{"compound": "F* on clean Si(100) (asymmetric-dimer p(2×2) phase)", "system": "areal density of adsorbates: 0.85 nm⁻²", "method": "r2SCAN+rVV10", "adsorbate net charge from Bader analysis [e]": -0.88, "ΔE_vac on adsorption [eV]": 0.12, "adsorbate magnetic moment, Hirshfeld spin analysis, magnitude [μ_B]": 0.00}
{"compound": "gaseous Te(SiH3)", "system": "name: (silyl)tellurium", "method": "PBE0-D3(BJ)//ωB97X-D3(BJ)", "remark": "not checked against measurements", "vertical IE [eV]": 8.68, "adiabatic ionisation potential (AIP) [eV]": 8.52, "electron affinity at the fixed neutral geometry [eV]": 2.22, "electron affinity E(optimized neutral) − E(optimized anion) [eV]": 2.34, "vertical photodetachment energy of the anion [eV]": 2.46}
{"compound": "3C-GaP", "system": "phosphorus–gallium divacancy, lowest-energy configuration for each charge state", "method": "r2SCAN", "remark": "not checked against measurements", "Ω_rel at q = 0 [Å3]": 0.8, "slope of the defect formation energy versus biaxial strain in the (001) plane (tensile positive) for charge state 0 [meV/%]": -5, "strain derivative of the defect formation energy for uniaxial stress along [110] (tensile strain positive), charge state 0, minimum over defect orientations [meV/%]": -20, "dE_f/dε for uniaxial stress ∥ [110] (ε > 0 in tension, q = 0, max. over orientations) [meV/%]": 15}
{"compound": "Hf0.5Zr0.5O2 (polar orthorhombic, No. 29) doped with Gd on 6.25% of cation sites and F on 3.12% of anion sites", "system": "σ = 0, one Hf15Zr15Gd2O62F2 SQS supercell, coherent polarization reversal with polar/spacer layer exchange", "method": "r2SCAN", "remark": "not checked against measurements", "energy barrier to polarisation reversal, ΔEb [meV per formula unit]": 69.5, "energy of the switched state relative to the initial state, with the dopant sites unchanged [meV per formula unit]": 34.6, "half the switched polarization along c [μC/cm2]": 48.8}
{"compound": "surface decomposition of SiF3N(CH3)2* to SiF2N(CH3)2* + F* on the Si termination of tetragonal-phase WSi2(112)", "method": "harmonic transition-state theory on RPBE//rev-vdW-DF2", "remark": "the saddle has no imaginary mode on a rigid slab; the reactant is unbound in this method, so this means little", "log10 k_fwd (s⁻¹) at 200 °C": 4.1, "log10 k_fwd (s⁻¹) at 300 °C": 5.4, "log10 k_fwd (s⁻¹) at 400 °C": 6.4}
{"compound": "In-Zn-O in the amorphous phase (In:Zn at. ratio 1:3)", "system": "Zn atom (bonded to 3 O and 2 H; to 4 O without the defect; 1.70 Å from the defect) at an O vacancy holding two H (charge 0; as two H on metals; the missing O was bonded to 1 In and 3 Zn; nearest metals Zn at 1.9 Å, Zn at 2.1 Å, Zn at 2.2 Å, In at 2.3 Å and Zn at 3.0 Å)", "method": "r2SCAN", "remark": "such values missed their lab check; a learned potential made the glass", "nuclear quadrupole coupling constant C_Q of ⁶⁷Zn [MHz]": -18.1, "EFG asymmetry parameter η": 0.87}
{"compound": "the gas-phase dissociative ionization e⁻ + SbCl2(SH) → SbCl2⁺ + SH + 2 e⁻", "method": "PBE0-D3(BJ)//ωB97X-D3(BJ)", "remark": "not checked against measurements", "thermochemical threshold Eth(0 K) [eV]": 10.92}
{"compound": "an O vacancy with added 2 F near the interface of amorphous Al2O3 on amorphous InGaZn4O7", "system": "0.1 Å into the amorphous Al2O3 from interface 1", "method": "r2SCAN", "remark": "one site in one model; a nearby site is lower; a lower state of another sort isn't counted; a lower structure may be missing; not checked against measurements", "Eb relative to 2 free F atoms (positive if bound), EF at the VBM of a-InGaZn4O7 [eV]": 7.71, "Eb relative to 2 free F atoms (positive if bound), EF at midgap of a-InGaZn4O7 [eV]": 9.04, "energy released on binding 2 free F atoms, for EF = E_CBM of amorphous InGaZn4O7 [eV]": 10.36}
{"compound": "CH2CHCH2O* → CH2CHCHO* + H* on Cu(111)", "method": "rev-vdW-DF2", "transition-state C–H bond length for the bond being broken [Å]": 1.60, "imaginary frequency of the transition state (magnitude, rigid slab) [cm⁻¹]": 939, "q_Bader(ads) at the TS [e]": -0.62, "zero-point energy contribution to the forward activation barrier [eV]": -0.19}
{"compound": "reaction BCl3(PH3)(g) + e⁻ → BCl3⁺(g) + PH3(g) + 2e⁻", "method": "r2SCAN-D4//ωB97X-D3(BJ)", "remark": "not checked against measurements", "thermochemical threshold Eth(0 K) [eV]": 11.37}
{"compound": "baddeleyite-type HfO2", "system": "missing O atom next to substitutional Nb on the Hf site, oxygen site having 4 hafnium neighbours, mean distance 2.20 Å, excess of spin-up over spin-down worth 2 μB at charge -1 and 1 μB at charge -2", "method": "HSE06 + one-dimensional multiphonon theory", "remark": "such values missed their lab check badly, and real capture can be far faster", "σn(T = 300 K) for direct multiphonon capture of an electron at a defect of charge -1 [cm²]": 7.6e-18, "σn(T = 150 K) for direct multiphonon capture of an electron at a defect of charge -1 [cm²]": 1.1e-18, "σn(T = 450 K) for direct multiphonon capture of an electron at a defect of charge -1 [cm²]": 2e-17, "electron trapping coefficient at 300 K via direct multiphonon emission, trap charge state -1 prior to capture [cm³/s]": 7.1e-11, "Ea of the electron capture cross section around 300 K, defect initially in charge state -1 [eV]": 0.07}
{"compound": "P21/c ZrO2 with 9.38% of the cations replaced by Co, charge-balanced by O vacancies at 4.69% site concentration", "system": "zero pressure, one Zr29Co3O61 SQS", "method": "r2SCAN", "remark": "not checked against measurements", "tr(ε∞)/3": 4.80}
{"compound": "I atom loss from the rearranged gas-phase CBrI3⁺ ion to give CBrI2⁺", "method": "ωB97M-V//ωB97X-D3(BJ)", "remark": "not checked against measurements", "ΔE of dissociation at 0 K [eV]": 0.10}
{"compound": "diamond-cubic Ge", "space_group": "Fd-3m", "system": "P on Ge's site, charge +1, no free-carrier scattering, 1e20 defects/cm³", "method": "PBEsol (partly with r2SCAN force constants) + T-matrix and Boltzmann transport", "remark": "the same calculation in r2SCAN missed its lab check on dopants that give free carriers; the host's gap nearly or wholly closes in this functional", "average rate of phonon scattering by defects at 0.5 THz [ns⁻¹]": 0.0055, "average rate of phonon scattering by defects at 1 THz [ns⁻¹]": 0.096, "average rate of phonon scattering by defects at 1.5 THz [ns⁻¹]": 0.86, "average rate of phonon scattering by defects at 2 THz [ns⁻¹]": 10, "average rate of phonon scattering by defects at 3 THz [ns⁻¹]": 35, "average rate of phonon scattering by defects at 4 THz [ns⁻¹]": 3.6}
{"compound": "NH2/NH-terminated amorphous Si3N4 (4.3 NH2/nm², 4.3 NH/nm²)", "system": "reaction N-H* + Hf(NO3)4 → N-Hf(NO3)3* + HNO3 at a full inhibitor layer of acetic acid (bound by AcOH + NH2* → C2H3O2* + NH3; 4.3 per nm²), 1.16 nm² periodic slab model", "method": "ωB97M-V//r2SCAN+rVV10", "remark": "not checked against measurements; from a constrained structure, not a true saddle; its edge-sharing tetrahedra may be unusually reactive; one patch of a glass that a learned potential made; the slab has a lower form", "transition-state energy referenced to the reactants at infinite separation [eV]": 0.24, "energy barrier with respect to the adsorbed state [eV]": 1.62, "transition-state destabilization by the inhibitor (positive if raised), inhibited minus uninhibited surface at their respective best sites [eV]": 1.03}
{"compound": "Si-O scission by OH⁻(aq) in Si(OH)3-OGa(OH)2(H2O) (Ga silicate cluster)", "system": "3 additional explicit H₂O, etchant at 1 mol L⁻¹, associative reaction path", "method": "LC-ωPBE-D3(BJ)/SMD//B3LYP-D4", "remark": "this method missed its lab check; the metal has fewer neighbors than in many solids, so may react far more easily than its film; the metal may hold too few waters; forms with a further bridge, which can be much lower, were left out", "Gibbs energy of activation at 25 °C taken as the largest increase from the reactants or any preceding minimum [kJ mol⁻¹]": 99.2, "log10 of the reaction rate per bond in 1/s from the Eyring equation at 25 °C with 1 M etchant": -4.6}
{"compound": "wurtzite ZnO", "space_group": "P63mc", "system": "missing O atom next to substitutional Na on the Zn site, lowest-energy configuration for each charge state", "method": "DD-r2SCAN", "remark": "not checked against measurements", "minimum principal component of the elastic dipole tensor, charge state +1, Fermi level at the valence band maximum (positive for expansion) [eV]": 10.9, "P2 (principal elastic dipole components ordered P1 ≤ P2 ≤ P3, positive = expansive), q = +1, EF = E_VBM [eV]": 13.8, "maximum principal elastic dipole, charge +1, EF − E_VBM = 0 (positive for expansion) [eV]": 14.2}
{"compound": "clean W(110) vs. a-Si3N4 bearing 4.3 NH2/nm² and 4.3 NH/nm²", "system": "initial uptake of WCl5 after the inhibitor bis(dimethylamino)dimethylsilane (100 Pa; a layer with a one-molecule gap in each cell wherever it stays), at 10 Pa precursor", "method": "transition-state theory on rev-vdW-DF2//r2SCAN+rVV10 (no better than guessing on published processes)", "remark": "this method missed its lab check on sticking probabilities; first steps on ideal surfaces, not a film's selectivity; one patch of a glass that a learned potential made; the slab has a lower form; this approach missed its lab check on selectivity; uptake on W(110) may be too high", "log10 of the ratio of the uptake rate on W(110) to that on Si3N4 at 250 °C": 0.0, "log10 of the ratio of the uptake rate on W(110) to that on Si3N4 at 400 °C": 0.0, "log10 of the ratio of the uptake rate on W(110) to that on Si3N4 at 550 °C": 0.0}
{"compound": "Al–In pair (neutral atoms, isolated)", "system": "collision treated classically, repulsive wall only, lowest state found, as a function of relative translational energy", "method": "scalar-relativistic ωB97M-V", "remark": "not checked against measurements", "momentum transfer cross-section σmt at a collision energy of 100 eV [Å²]": 3.79, "momentum transfer cross-section σmt at a collision energy of 300 eV [Å²]": 2.31, "momentum transfer cross-section σmt at a collision energy of 1000 eV [Å²]": 1.15, "momentum transfer cross-section σmt at a collision energy of 3000 eV [Å²]": 0.550}
{"compound": "tetragonal (P42/nmc) Hf0.5Zr0.5O2 co-doped with 9.38 at.% Al and 9.38 at.% P (cation basis)", "system": "zero pressure, one Hf13Zr13Al3P3O64 SQS", "method": "LDA", "remark": "not checked against measurements; the tetragonal cell is distorted, and is tetragonal only on average", "tr(ε∞)/3": 4.96}
{"compound": "an isolated pair of neutral He and Ir atoms", "system": "lowest electronic state found, spin-unrestricted", "method": "scalar-relativistic r2SCAN", "difference between the numbers of majority- and minority-spin electrons at 0.35 Å": 1, "difference between the numbers of majority- and minority-spin electrons at 0.4 Å": 1, "difference between the numbers of majority- and minority-spin electrons at 0.45 Å": 1, "difference between the numbers of majority- and minority-spin electrons at 0.5 Å": 1, "difference between the numbers of majority- and minority-spin electrons at 0.6 Å": 1, "difference between the numbers of majority- and minority-spin electrons at 0.7 Å": 1}
{"compound": "am-In2O3", "system": "O atom (bonded to 4 In at 2.14 to 2.32 Å), melt-quench model no. 3, without defects", "method": "r2SCAN with semicore states", "remark": "such values missed their lab check; a learned potential made the glass", "¹⁷O NMR quadrupolar coupling parameter C_Q [MHz]": -1.98}
{"compound": "slab model of the orthorhombic Pca21 ZrO2 (110) surface (free-standing, 8 cation layers)", "system": "polar along c, each face carrying 3 NH in place of 3 O per 37 Å²", "method": "r2SCAN+rVV10", "remark": "not checked against measurements; sensitive to the arrangement of H", "avg. cation Bader charge, cation layer no. 7 from higher-vacuum-level surface [e]": 2.60, "avg. cation Bader charge, cation layer no. 8 from higher-vacuum-level surface [e]": 2.53}
{"compound": "Sn_i in amorphous Ti42C17N41", "system": "geometry-optimized from the largest cavities, site average", "method": "r2SCAN", "remark": "not checked against measurements; a learned potential made the glass; the glass settled further at some sites", "solution energy referenced to bulk Sn [eV]": 1.28}
{"compound": "yttrium and tantalum co-doped ZrO2, monoclinic P21/c polymorph, 12.5% and 12.5% of cation sites respectively", "system": "zero pressure, one Zr24Y4Ta4O64 SQS", "method": "r2SCAN+rVV10", "remark": "not checked against measurements", "isotropic aggregate bulk modulus, (KV + KR)/2 [GPa]": 154, "shear modulus G (VRH) [GPa]": 90}
{"compound": "gaseous SiH3(OCH2CF3)", "method": "PBE0-D3(BJ)", "Si-H bond distance, center to ligand [Å]": 1.482, "Si-O bond distance, center to ligand [Å]": 1.655, "IAO atomic charge at the Si center [e]": 0.90, "Bader charge of the central Si atom [e]": 2.86}
{"compound": "beta-Ga2O3", "space_group": "C2/m", "system": "vacancy of Ga, charge 0, spin 1/2, on the Ga site with 4 O at a mean 1.84 Å, about C1 symmetry, nucleus: O with 1 O at 1.31 Å and 1 Ga at 1.99 Å, 1.31 Å from the atom with the most spin", "method": "DD-PBE0 on HSE06 geometries", "remark": "this charge is never the stable one", "¹⁷O hyperfine coupling (Axx + Ayy + Azz)/3 [MHz]": -39.2, "anisotropic ¹⁷O hyperfine coupling constant b (A∥ = a + 2b) [MHz]": -67.3, "quadrupolar coupling constant χ of oxygen-17 [MHz]": -13.8, "site spin magnetisation (Voronoi-cell integration) [electrons]": 0.373}
{"compound": "N-for-O substitution at the (010)-plane 180° ferroelectric domain wall in o-phase (Pca2_1) HfO2", "system": "defect of charge -1 at the 4-coordinated O site (0.25, 0.25, 0.25) in paraelectric parent coordinates, one per 53 Å² of wall, tetragonal pattern unreversed, polar layers unshifted, oxygen staying within its cation tetrahedron as the wall advances", "method": "LDA on r2SCAN+rVV10 geometries", "remark": "not checked against measurements", "total barrier to moving the same area of domain wall with no defect present [eV]": 0.191}
{"compound": "gaseous SrBr", "system": "name: strontium monobromide", "method": "PBE0-D3(BJ)//ωB97X-D3(BJ)", "remark": "not checked against measurements", "vertical IE [eV]": 5.64, "adiabatic ionisation potential (AIP) [eV]": 5.60, "electron affinity at the fixed neutral geometry [eV]": 1.09, "electron affinity E(optimized neutral) − E(optimized anion) [eV]": 1.15, "vertical photodetachment energy of the anion [eV]": 1.16}
{"compound": "gas-phase reaction PtCpMe3 → PtMe3 + Cp", "method": "r2SCAN-D4//PBE0-D3(BJ)", "remark": "not checked against measurements", "bond dissociation enthalpy at 298 K [kJ mol⁻¹]": 281.7}
{"compound": "amorphous 4:2:3 indium-gallium-zinc oxide", "system": "O atom (bonded to 3 In at 2.03 to 2.11 Å), melt-quench model no. 3, without defects", "method": "r2SCAN", "remark": "such values missed their lab check; a learned potential made the glass", "¹⁷O NMR quadrupolar coupling parameter C_Q [MHz]": 4.68, "EFG asymmetry parameter η": 0.21}
{"compound": "the gas-phase dissociative electron attachment e⁻ + AlCpCl2 → AlCl2⁻ + Cp", "method": "CCSD(T)//ωB97X-D3(BJ)", "remark": "not checked against measurements", "thermochemical threshold Eth(0 K) [eV]": 1.08}